First-principles data

RPBE-D3//r2SCAN+rVV10 run on MeOH adsorbed on Si(100)-(2×1), with one NH2 and one H on each dimer, and every NH2 on the same side of the row, coverage 0.85 per nm², intact (remark: not checked against measurements) finished: electronic adsorption energy ΔE_ads, exothermic negative = -0.53 eV
r2SCAN+rVV10 run on amorphous SiO₂ with 4.1 OH/nm², band of the antisymmetric C-H stretch of CH2 bonded to C and N (2 modes per cell) at the reacting site before the step O-H* + O-Hf(NEtMe)3* → (O)2Hf(NEtMe)2* + HNEtMe (earlier: Hf(NEtMe)4 binds at O-H and loses NEtMe as HNEtMe), computational cell 1.5 nm² in area (remark: such values missed their lab check in r2SCAN+rVV10; one small patch, and a learned potential made the glass) finished: lowest harmonic normal-mode frequency within the band = 2964 1/cm, ν̃_harm of the band's highest-wavenumber component = 2968 1/cm